First-principles data

At the r²SCAN+U level, FeGe2O4 in Imma shows an electron effective mass along [010] of 0.75 m0, an electron mass parallel to the a-axis of 1.3 m0 and an electron m* (∥ c) of 1.7 m0. According to r²SCAN+rVV10, LiBa2CuAs2 in P-6m2 has a m_e* in the ab plane of 0.50 m0 and an electron m* (∥ c) of 1.5 m0. At the r²SCAN+U level, BaFe3(CO3)4 in R3 shows a m_e* in the ab plane of 9.6 m0 and an electron m* (∥ c) of 14 m0. At the r2SCAN meta-GGA level, Na2BSO4F3 in P-1 shows an electron effective mass m_e* at 2° from the (001) normal of 0.58 m0, an electron effective mass along a direction 17° from [110] of 0.59 m0 and an electron effective mass along a direction 17° from [1−10] of 0.60 m0.